Computed values

## Ca3In4Ge2 (space group P31m), neutral In vacancy (12-fold site), 27-atom cell, from the pure elements
DFT (PBEsol) results
formation energy E_f: 0.49 eV